{"compound": "hexagonal Cd(101̄0) deposited on monoclinic Ba₂ZnO₃(001)", "method": "r2SCAN+rVV10 with HSE06 band edges", "remark": "this method failed a lab check: a barrier's change between two metals on one substrate", "ΦBn [eV]": 1.68, "ΦBp [eV]": 2.79}
{"compound": "interface between Cu(001) and Cu₂O(111)", "method": "r2SCAN+rVV10 with HSE06 band edges", "ΦBn [eV]": 1.14}
{"compound": "tetragonal CuAl₂(110) deposited on trigonal Se(101̄0)", "method": "r2SCAN+rVV10 with HSE06 band edges", "remark": "this method failed a lab check: a barrier's change between two metals on one substrate", "ΦBn [eV]": 0.458, "ΦBp [eV]": 1.12}
{"compound": "hexagonal Tm(101̄0) deposited on tetragonal PrOI(001)", "method": "r2SCAN+rVV10 with HSE06 band edges", "remark": "this method failed a lab check: a barrier's change between two metals on one substrate; 4f levels left out", "ΦBn [eV]": 0.717, "ΦBp [eV]": 3.60}
{"compound": "bcc W(100) deposited on rhombohedral BaGeF₆(101̄0)", "method": "r2SCAN+rVV10 with HSE06 band edges", "remark": "this method failed a lab check: a barrier's change between two metals on one substrate", "ΦBn [eV]": 1.25, "ΦBp [eV]": 7.30}
{"compound": "interface between Ta(110) and NaF(001)", "method": "r2SCAN+rVV10 with HSE06 band edges", "ΦBn [eV]": 2.15}
{"compound": "I4/mmm In(101) on R-3m CuAlO2(01-12)", "method": "r2SCAN+rVV10 with HSE06 band edges", "remark": "this method failed a lab check: a barrier's change between two metals on one substrate", "ΦBn [eV]": 1.21, "ΦBp [eV]": 2.29}
{"compound": "rhombohedral As(0001) deposited on hexagonal MoSe₂(0001)", "method": "r2SCAN+rVV10 with HSE06 band edges", "remark": "this method failed a lab check: a barrier's change between two metals on one substrate", "ΦBn [eV]": 0.446, "ΦBp [eV]": 0.955}
{"compound": "Pm-3m ScPt3(100) on Fm-3m RbF(100), fit 2", "method": "r2SCAN+rVV10 with HSE06 band edges", "remark": "this method failed a lab check: a barrier's change between two metals on one substrate", "ΦBn [eV]": 0.970, "ΦBp [eV]": 6.77}
{"compound": "rock-salt GdSb(100) deposited on cubic GaAs(110)", "method": "r2SCAN+rVV10 with HSE06 band edges", "remark": "this method failed a lab check: a barrier's change between two metals on one substrate; 4f levels left out", "ΦBn [eV]": 0.821, "ΦBp [eV]": 0.484}
{"compound": "I4/mmm WSi2(001) on Fm-3m CaO(100)", "method": "r2SCAN+rVV10 with HSE06 band edges", "remark": "this method failed a lab check: a barrier's change between two metals on one substrate", "ΦBn [eV]": 1.94, "ΦBp [eV]": 3.37}
{"compound": "Cmcm ScGe(010) on F-43m AlSb(100)", "method": "r2SCAN+rVV10 with HSE06 band edges", "remark": "this method failed a lab check: a barrier's change between two metals on one substrate", "ΦBn [eV]": 1.04, "ΦBp [eV]": 0.513}